Within DFT-PBE, ordered InP0.8As0.2 (#44) (+3% axial strain along [010] at fixed cross-section) is found to have a ⟨d_NN⟩ of 2.611 Å, a shortest P–neighbor distance in the first coordination shell of 2.602 Å and a maximum first-shell bond length around phosphorus of 2.624 Å.

A sheet of Bi2GeS2Te2 (in-plane ε_xx = ε_yy = +1.5%) was studied in DFT-PBEsol, where its ⟨d_NN⟩ equals 2.861 Å, its out-of-plane distance between the outermost atoms equals 10.27 Å, its shortest Ge–neighbor distance in the first coordination shell equals 2.795 Å and its maximum first-shell bond length around germanium equals 2.795 Å.

Ga2NAs (P3m1) (on the lattice of Ga2NP) was studied in DFT-PBEsol, where its ⟨d_NN⟩ equals 2.052 Å and its ⟨d⟩ from the As site to its 4 NNs equals 2.318 Å.

Within DFT-PBE, ordered HfTa0.5Nb0.5C2 (#12) (-1.5% (001) biaxial strain, out-of-plane dimension fixed) is found to have a ⟨d_NN⟩ of 2.234 Å, a shortest Ta–neighbor distance in the first coordination shell of 2.218 Å and a maximum first-shell bond length around tantalum of 2.245 Å.

Within DFT-PBEsol, a sheet of Br6SnZn (in-plane ε_xx = ε_yy = +1%) is found to have a ⟨d_NN⟩ of 2.610 Å, an out-of-plane distance between the outermost atoms of 3.011 Å, a shortest Sn–neighbor distance in the first coordination shell of 2.628 Å and a maximum first-shell bond length around tin of 2.628 Å.

NbO6RuSr2 (#123) (+1.6% (110) biaxial strain, out-of-plane dimension fixed) was studied in DFT-PBE, where its ⟨d_NN⟩ equals 2.156 Å, its shortest Nb–neighbor distance in the first coordination shell equals 1.979 Å and its maximum first-shell bond length around niobium equals 2.033 Å.

cubic perovskite cesium cadmium fluoride (#221) (+3.6% axial strain along [001] at fixed cross-section) was studied in DFT-r2SCAN, where its ⟨d_NN⟩ equals 2.446 Å, its shortest Cd–neighbor distance in the first coordination shell equals 2.244 Å and its maximum first-shell bond length around cadmium equals 2.325 Å.

Zn2GeSiN4 (Pc) (-1.5% uniaxial strain along [001], other dimensions held) was studied in DFT-PBE, where its ⟨d_NN⟩ equals 1.837 Å, its shortest N–neighbor distance in the first coordination shell equals 1.746 Å and its maximum first-shell bond length around nitrogen equals 2.066 Å.

A sheet of GeSSb2Te3 (+1.5% in-plane uniaxial strain perpendicular to the shortest lattice vector) was studied in DFT-r2SCAN, where its ⟨d_NN⟩ equals 2.847 Å, its out-of-plane distance between the outermost atoms equals 10.88 Å, its shortest S–neighbor distance in the first coordination shell equals 2.649 Å, its maximum first-shell bond length around sulfur equals 2.826 Å and its lateral strain ε_lat (in-plane) equals -0.712 %.

Within DFT-PBE, BrCdPZn (#8) (keeping the FeZnPBr lattice) is found to have a ⟨d_NN⟩ of 2.468 Å and a ⟨d⟩ from the Cd site to its 3 NNs of 2.619 Å.

In4AlSb5 (Imm2) (on the lattice of Ga4AlSb5) was studied in DFT-PBE, where its ⟨d_NN⟩ equals 2.663 Å and its ⟨d⟩ from the In site to its 4 NNs equals 2.724 Å.

Within DFT-PBEsol, tetragonal tungsten trioxide (#129) (remark: doubtful) is found to have a ⟨d_NN⟩ of 1.837 Å, a shortest W–neighbor distance in the first coordination shell of 1.772 Å and a maximum first-shell bond length around tungsten of 2.142 Å.

Within PBE+D3(BJ), MoNbSe8W2 (#187) (-4.5% (0001) biaxial strain, out-of-plane dimension fixed) is found to have a ⟨d_NN⟩ of 2.521 Å, a shortest Se–neighbor distance in the first coordination shell of 2.505 Å and a maximum first-shell bond length around selenium of 2.552 Å.

A sheet of WMoS4 (-2% biaxial strain in its plane) was studied in DFT-PBE, where its ⟨d_NN⟩ equals 2.402 Å, its out-of-plane distance between the outermost atoms equals 3.178 Å, its shortest Mo–neighbor distance in the first coordination shell equals 2.401 Å and its maximum first-shell bond length around molybdenum equals 2.406 Å.

A sheet of Se4SnZr (in-plane ε_xx = ε_yy = -0.75%) was studied in DFT-r2SCAN, where its ⟨d_NN⟩ equals 2.688 Å, its out-of-plane distance between the outermost atoms equals 3.173 Å, its shortest Zr–neighbor distance in the first coordination shell equals 2.687 Å and its maximum first-shell bond length around zirconium equals 2.744 Å.

Within DFT-r2SCAN, SrZn2N2 (P2/m) (+1.6% uniaxial strain along [100], other dimensions held) is found to have a ⟨d_NN⟩ of 2.100 Å, a shortest Sr–neighbor distance in the first coordination shell of 2.678 Å and a maximum first-shell bond length around strontium of 3.456 Å.

Within rev-vdW-DF2, MoS3SeTa (#156) (+1.6% (0001) biaxial strain, out-of-plane dimension fixed) is found to have a ⟨d_NN⟩ of 2.477 Å, a shortest Ta–neighbor distance in the first coordination shell of 2.478 Å and a maximum first-shell bond length around tantalum of 2.481 Å.

Ga5Al3N8 (P3m1) (on the lattice of In5Al3N8) was studied in DFT-PBE, where its ⟨d_NN⟩ equals 2.066 Å and its ⟨d⟩ from the Ga site to its 4 NNs equals 2.105 Å.

GaScSe2Te (#160) (keeping the AsGaSe2Te lattice) was studied in PBE+D3(BJ), where its ⟨d_NN⟩ equals 2.663 Å and its ⟨d⟩ from the Sc site to its 6 NNs equals 2.711 Å.

A sheet of HfSe2Sn2Te4 was studied in DFT-r2SCAN, where its ⟨d_NN⟩ equals 2.798 Å, its out-of-plane distance between the outermost atoms equals 3.682 Å, its a equals 3.870 Å, its unit-cell parameter b equals 21.33 Å and its ⟨d⟩ from the Hf site to its 6 NNs equals 2.816 Å.

Within DFT-PBEsol, AuGaS2 (#156) (keeping the AuInS2 lattice) is found to have a ⟨d_NN⟩ of 2.399 Å and a ⟨d⟩ from the Ga site to its 4 NNs of 2.469 Å.

Within DFT-PBE, BiPPbSn (#160) (keeping the PbSnPSb lattice) is found to have a ⟨d_NN⟩ of 2.789 Å and a ⟨d⟩ from the Bi site to its 4 NNs of 3.023 Å.

CMoN2Ti2 (#164) (+2.4% axial strain along [1-100] at fixed cross-section) was studied in DFT-r2SCAN, where its ⟨d_NN⟩ equals 2.134 Å, its shortest N–neighbor distance in the first coordination shell equals 2.119 Å and its maximum first-shell bond length around nitrogen equals 2.284 Å.

A sheet of YCI (+2.4% biaxial strain in its plane) was studied in DFT-PBE, where its ⟨d_NN⟩ equals 2.270 Å, its out-of-plane distance between the outermost atoms equals 6.818 Å, its shortest C–neighbor distance in the first coordination shell equals 1.325 Å and its maximum first-shell bond length around carbon equals 1.325 Å.